Computed values

1. BaHfTe3 in Pnma, (100) surface, 8.0 Å film: DFT (PBEsol) mean distance to the nearest neighbour 2.879 Å, distance between the film's outermost nuclei 6.986 Å, shortest distance between two atoms 2.650 Å
2. MoAs in I41md, (110) surface, 7.1 Å film: DFT (PBEsol) mean distance to the nearest neighbour 2.450 Å, distance between the film's outermost nuclei 6.005 Å, shortest distance between two atoms 2.378 Å
3. TaNb2N3 in P-62m, (10-10) surface, 8.9 Å film: DFT (PBE) mean distance to the nearest neighbour 2.114 Å, distance between the film's outermost nuclei 7.444 Å, shortest distance between two atoms 2.007 Å
4. alpha-MoSi2(001) surface, slab thickness = 7.8 Å: DFT (PBEsol) mean distance to the nearest neighbour 2.524 Å, distance between the film's outermost nuclei 6.269 Å, shortest distance between two atoms 2.508 Å
5. CNZr2(11-20) surface in R-3m, slab thickness = 8.2 Å: DFT (PBEsol) mean distance to the nearest neighbour 2.192 Å, distance between the film's outermost nuclei 6.480 Å, shortest distance between two atoms 2.112 Å
6. Rb3Bi in P63/mmc, (0001) surface, 5.8 Å film: DFT (PBE) mean distance to the nearest neighbour 3.868 Å, distance between the film's outermost nuclei 3.962 Å, shortest distance between two atoms 3.774 Å
7. tetragonal AsFe2(100) surface, slab thickness = 5.5 Å: DFT (PBE) mean distance to the nearest neighbour 2.442 Å, distance between the film's outermost nuclei 3.974 Å, shortest distance between two atoms 2.439 Å
8. Na2CdCl4 in Pbam, (010) surface, 5.9 Å film: DFT (PBEsol) mean distance to the nearest neighbour 2.598 Å, distance between the film's outermost nuclei 4.527 Å, shortest distance between two atoms 2.528 Å
9. anti-K2NiF4-type As2Ca4O(100) surface, slab thickness = 4.5 Å: DFT (PBEsol) mean distance to the nearest neighbour 2.541 Å, distance between the film's outermost nuclei 2.653 Å, shortest distance between two atoms 2.250 Å
10. W(110) surface, slab thickness = 6.7 Å: DFT (PBEsol) mean distance to the nearest neighbour 2.678 Å, distance between the film's outermost nuclei 4.328 Å, shortest distance between two atoms 2.678 Å
11. GeSc2SeTe3 in Imm2, (100) surface, 8.7 Å film: DFT (PBE) mean distance to the nearest neighbour 2.722 Å, distance between the film's outermost nuclei 6.622 Å, shortest distance between two atoms 2.552 Å
12. IrO4Ti(010) surface in Cmmm, slab thickness = 6.5 Å: DFT (PBE) mean distance to the nearest neighbour 1.921 Å, distance between the film's outermost nuclei 5.987 Å, shortest distance between two atoms 1.819 Å